We ran r2SCAN on the F–F complex (FO–FO) in monoclinic HfO2 in P21/c, monoclinic (charge state -2, at the O site coordinated by 3 Hf at 2.04–2.14 Å) (remark: such values missed their lab check, which had only other elements; the frozen core may make Hf's shifts 10 to 20% too large) and found that its Hf 4f initial-state CLS (binding-energy scale, perfect-crystal reference) of one atom at a distance of 1.9 Å from the defect centre is -1.15 eV, its Hf 4f initial-state CLS (binding-energy scale, perfect-crystal reference) of one atom at a distance of 2.4 Å from the defect centre is 0.11 eV, its Hf 4f initial-state CLS (binding-energy scale, perfect-crystal reference) of one atom at a distance of 2.5 Å from the defect centre is 0.19 eV, its Hf 4f initial-state CLS (binding-energy scale, perfect-crystal reference) of one atom at a distance of 2.7 Å from the defect centre is -0.33 eV, its Hf 4f initial-state CLS (binding-energy scale, perfect-crystal reference) of one atom at a distance of 3.7 Å from the defect centre is -0.70 eV and its Hf 4f initial-state CLS (binding-energy scale, perfect-crystal reference) of one atom at a distance of 3.8 Å from the defect centre is -1.38 eV.